Computed values

Within HSE06, wurtzite GaN with 8.33% Gd on the cation sublattice (zero stress, single Ga₄₄Gd₄N₄₈ SQS, monodomain state) (remark: not checked against measurements) is found to have a piezoelectric stress constant e33 of 1.02 C/m2, a piezoelectric stress constant e31 of -0.47 C/m2, a piezoelectric stress constant e15 of -0.29 C/m2 and a substrate-clamped piezoelectric coefficient (e31,f) of -0.80 C/m2.

An N atom (in C8H23HfN4; bonded to 2 C and Hf) of reacted Hf(NMe2)4 (split into C8H23HfN4 (on W) and H (on W)) on bare W(110) (coverage 0.88 per nm²) was studied in r²SCAN ΔSCF on r²SCAN+rVV10 geometries (remark: not checked against measurements; other products may be lower; the hole is probably overscreened in this small cell; a charge-transfer final state, so the main line may lie higher), where its N 1s core-level shift (CLS) referenced to N with 2 C and one Hf as neighbors in the free Hf(NMe2)4 molecule, with the adsorbate-free substrate's work function added equals 0.14 eV and its final-state (screening) part of the N 1s shift (relative to N bonded to 2 C and Hf in gaseous Hf(NMe2)4, after adding the adsorbate-free surface's work function) equals -1.57 eV.

Within PBE0-D3(BJ), gaseous AsMe2(OSiMe3) is found to have an As-C internuclear separation (center-ligand) of 1.952 Å, an As-O internuclear separation (center-ligand) of 1.798 Å, an IAO charge on the central As of 0.81 e and a Bader charge of the central As atom of 1.21 e.

The Hᵢ–Hᵢ pair in cubic Y₂O₃ (Ia-3, No. 206) (lowest-energy structure taken separately for each charge) was studied in DD-r²SCAN (remark: not checked against measurements), where its minimum principal component of the elastic dipole tensor for q = 0 (positive = expansive) equals 3.1 eV, its P_2 (q = 0), elastic dipole tensor eigenvalue with P_1 ≤ P_2 ≤ P_3 (positive for expansion) equals 4.3 eV and its highest principal component of the elastic dipole tensor, P_max (charge state 0, positive for expansion of the host) equals 7.6 eV.

polar orthorhombic (Pca21) ZrO₂ with La on 3.12% of the cation sites and Nb on 3.12% of the cation sites (no applied stress, one quasirandom Zr₃₀LaNbO₆₄ supercell, single-domain homogeneous reversal, Pbcm-mediated, O crossing from one side of the cation planes to the other) was studied in PBEsol (remark: the same calculation in r2SCAN+rVV10 missed its lab check; real films switch at far lower fields), where its intrinsic coercive field from the maximum slope of the switching path, forward equals 14.5 MV/cm and its ideal coercive field from the steepest point of the switching energy profile, backward equals 14.7 MV/cm.

hexagonal 2H-WSe₂ (P63/mmc) with W sites 2% occupied by V (3.2×10²⁰ dopants/cm³) (layered bulk crystal, periodic neutral dopants, pristine r2SCAN+rVV10 cell, no SOC) was studied in LAK on r²SCAN+rVV10 geometries (remark: the same calculation in HSE06 missed its lab check), where its optical effective mass along c of the undoped host in the rigid-band approximation at the same hole concentration equals 0.886 m_0 and its hole optical effective mass perpendicular to c from the rigid bands of the pristine host at equal carrier density equals 0.801 m_0.

the elementary step Mo(CH₂CHCCH₂)* + * → Mo* + CH₂CHCCH₂* on Mo(110) was studied in rev-vdW-DF2 (remark: this method missed its lab check; a bond is so stretched that an adsorbate may be little more than its pieces), where its activation barrier relative to the adsorbed reactant equals 0.26 eV.

the gas-phase reaction Hf(CH3)2Cp2 + SiH3NHSiH3 → Hf(N(SiH3)2)(CH3)Cp2 + CH4 (second reactant: a molecular model of an imide bridge; surface modeled: silicon nitride) was studied in r²SCAN-D4//ωB97X-D3(BJ) (remark: not checked against measurements), where its enthalpy of the singlet transition state relative to the separated reactants at 298 K equals 47.7 kJ/mol.